compound	symmetry	system	method	remark	energy change per interstitial atom on starting instead at the ML-potential-chosen site [eV]
NiSi	#62	C atoms randomly occupying interstitial sites, concentration of 12.0 per 100 lattice sites, initially placed at the site identified by a DFT search	LDA on PBEsol geometries	the interstitials may not be on their most stable site; a cell changed shape, which a film might not allow; not fully relaxed	0.04